{"compound": "HfSbTe", "space_group": "Immm", "method": "r2SCAN+D4", "enthalpy of formation [eV atom⁻¹]": -0.8}
{"compound": "BaTeO3", "space_group": "Ama2", "method": "r²SCAN", "mass density [g/cm3]": 5.51, "formation energy with respect to competing phases [meV/atom]": 7, "cohesive energy (E_coh) [eV atom⁻¹]": 4.66}
{"compound": "BaMg2RhH8", "space_group": "Pmmm", "method": "r2SCAN+rVV10", "magnetization M [μB per atom]": 0.0}
{"compound": "KLiZnSe2", "space_group": "I-4m2", "method": "r²SCAN", "magnetization M [μB per atom]": 0.0}
{"compound": "GeSi", "space_group": "P6_3mc", "method": "r²SCAN", "mass density [g/cm3]": 3.93, "formation energy with respect to competing phases [meV/atom]": 17, "cohesive energy (E_coh) [eV atom⁻¹]": 4.26}
{"compound": "K4SeS", "space_group": "I4_1/amd", "method": "r²SCAN", "calculated Kane energy at the minimum direct band gap [eV]": 0.17}
{"compound": "FeCuAl3", "space_group": "P3m1", "method": "r²SCAN", "mass density [g/cm3]": 4.64, "formation energy with respect to competing phases [meV/atom]": 49, "cohesive energy (E_coh) [eV atom⁻¹]": 4.07, "total density of states (TDOS) at E_F [per eV per atom]": 0.34}
{"compound": "LiMgIn", "space_group": "Pmma", "system": "wavelength: 250, thickness: 10", "method": "PBEsol, from the optical spectrum", "intraband plasma frequency [eV]": 5.88}